First-principles data

MACE-MPA-0 (machine-learned potential) gives hafnium tantalum niobium carbide (HfTaNb2C4) (space group C2/m, no. 12) (-3% biaxial strain in the (001) plane, other dimensions held) a strain-induced change in total energy of 57.58 meV atom⁻¹ and a mean in-plane normal stress in the tension-positive convention of -28.55 GPa. rigid-ion Morse (force field) predicts that alpha-Al2O3 (-2.4% biaxial strain in the (0001) plane) has a strain-induced change in total energy of 18.82 meV atom⁻¹ and a mean in-plane normal stress in the tension-positive convention of -15.60 GPa. PBE gives beta-FeB (space group Pnma) (-2.25% biaxial strain in the (001) plane, other dimensions held) (remark: doubtful) a strain-induced change in total energy of 18.36 meV atom⁻¹. PBEsol gives BC2N (space group P2221, no. 17) (+2% uniaxial strain along [001]) a strain-induced change in total energy of 5.869 meV atom⁻¹ and a uniaxial tensile stress (negative in compression) of 16.54 GPa. PET-OMAD-S (machine-learned potential) gives MgBi intermetallic (space group P-6m2, no. 187) (+2% biaxial strain in the (0001) plane, other dimensions held) a strain-induced change in total energy of 5.344 meV atom⁻¹ and a mean in-plane normal stress in the tension-positive convention of 1.484 GPa. PBEsol predicts that AlBN2 (space group Cm, no. 8) (+4.5% uniaxial strain along [010]) has a strain-induced change in total energy of 33.46 meV atom⁻¹ and a uniaxial tensile stress (negative in compression) of 26.43 GPa. LDA predicts that CHfN6Zr6 (space group Cm, no. 8) (-1.5% biaxial strain in the (100) plane) (remark: doubtful) has a strain-induced change in total energy of 10.47 meV atom⁻¹. PBEsol gives a two-dimensional structure of tungsten molybdenum telluride (WMoTe4) (+2.4% biaxial strain in its plane) a strain-induced change in total energy of 15.74 meV atom⁻¹ and a mean in-plane stress (σxx + σyy)/2 (negative in compression) of 2.841 N/m. PET-OMAD-S+D3(BJ) (machine-learned potential) gives HgZnS2 (space group P3m1) (-1% biaxial strain in the (10-10) plane) a strain-induced change in total energy of 1.394 meV atom⁻¹ and a mean in-plane normal stress in the tension-positive convention of -1.030 GPa. MACE-MPA-0 (machine-learned potential) gives Sr2TiNbO6 (space group P4/mmm) (+1.6% uniaxial strain along [001], other dimensions held) a strain-induced change in total energy of 3.075 meV atom⁻¹ and a uniaxial tensile stress (negative in compression) of 4.593 GPa. PBEsol gives lanthanum aluminum oxide (LaAlO3) (space group Imma, no. 74) (+3.38% shear strain between [100] and [010]) a strain-induced change in total energy of 4.436 meV atom⁻¹ and a τ_shear of 4.404 GPa. PBE predicts that Cu4SnSiO8 (space group P2/m) (+3% biaxial strain in the (001) plane) has a strain-induced change in total energy of 10.91 meV atom⁻¹ and a mean in-plane normal stress in the tension-positive convention of 5.122 GPa. LDA gives beta-PtI2 (space group P21/c) (+4.5% shear strain between [100] and [010]) a strain-induced change in total energy of 5.601 meV atom⁻¹ and a τ_shear of 1.407 GPa. PET-MAD-S 1.6 (machine-learned potential) predicts that MgZnSe2 (space group P3m1) (-0.8% biaxial strain in the (0001) plane) has a strain-induced change in total energy of 0.983 meV atom⁻¹ and a mean in-plane normal stress in the tension-positive convention of -0.811 GPa. MACE-MPA-0 (machine-learned potential) gives AlGa3N2P2 (space group Cmm2, no. 35) (+2.4% biaxial strain in the (001) plane) a strain-induced change in total energy of 5.909 meV atom⁻¹ and a mean in-plane normal stress in the tension-positive convention of 2.487 GPa. PBEsol gives GaAlO3 (space group Cm) (+2% biaxial strain in the (001) plane, other dimensions held) a strain-induced change in total energy of 9.625 meV atom⁻¹ and a mean in-plane normal stress in the tension-positive convention of 7.884 GPa. PET-OMAD-S (machine-learned potential) predicts that orthorhombic BaO3Pb (+1% uniaxial strain along [100], other dimensions held) has a strain-induced change in total energy of 0.830 meV atom⁻¹ and a uniaxial tensile stress (negative in compression) of 1.677 GPa. PET-OMat-S (machine-learned potential) predicts that manganese zinc sulfide (MnZnS2) (space group Cm, no. 8) (+2% biaxial strain in the (010) plane) has a strain-induced change in total energy of 5.784 meV atom⁻¹ and a mean in-plane normal stress in the tension-positive convention of 2.163 GPa. r²SCAN+D3(BJ) predicts that BiSbSe2Te (space group R3m, no. 160) (+1.5% biaxial strain in the (0001) plane) has a strain-induced change in total energy of 3.296 meV atom⁻¹ and a mean in-plane normal stress in the tension-positive convention of 1.189 GPa. SevenNet-l3i5 (machine-learned potential) gives orthorhombic ZnSiN2 (space group Pna21) (+0.5% biaxial strain in the (001) plane) a strain-induced change in total energy of 0.726 meV atom⁻¹ and a mean in-plane normal stress in the tension-positive convention of 2.177 GPa. PW91 predicts that KLaTi2O6 (space group Amm2) (+0.5% biaxial strain in the (001) plane) has a strain-induced change in total energy of 0.653 meV atom⁻¹ and a mean in-plane normal stress in the tension-positive convention of 1.703 GPa. PBE+D3(BJ) gives Ga3InSe2Te2 (space group P3m1, no. 156) (+2% biaxial strain in the (0001) plane) a strain-induced change in total energy of 5.277 meV atom⁻¹ and a mean in-plane normal stress in the tension-positive convention of 1.509 GPa. PET-MAD-S 1.6 (machine-learned potential) predicts that CsCl-type MgPd (space group Pm-3m) (+3% uniaxial strain along [001], other dimensions held) has a strain-induced change in total energy of 4.250 meV atom⁻¹ and a uniaxial tensile stress (negative in compression) of 2.836 GPa. MACE-MPA-0 (machine-learned potential) gives a two-dimensional structure of hafnium selenide (HfSe2) (+2.4% uniaxial strain in its plane, at right angles to a shortest lattice vector) a strain-induced change in total energy of 4.566 meV atom⁻¹ and a σ2D (uniaxial, tensile positive) of 1.436 N/m.